{"compound": "zincblende indium(III) phosphide", "space_group": "F-43m", "system": "copper in an interstitial position, defect charge of +1", "method": "HSE06", "remark": "rough, as it relaxed to another structure than r2SCAN's; that move may be an artifact of one k-point", "distance between Cu and its nearest P neighbour [angstrom]": 2.52, "k_stretch(Cu–P) for the nearest P [eV/Å²]": 0.8, "Cu–P distance (2nd to 4th nearest P atoms) [angstrom]": 2.54, "k_stretch(Cu–P) for the 2nd–4th closest P atoms to Cu [eV/Å²]": 0.7, "d(Cu–In) for the 3 closest In atoms [angstrom]": 3.03, "spring constant along the Cu–In axis for each of the 3 nearest In atoms [eV/Å²]": 0.9}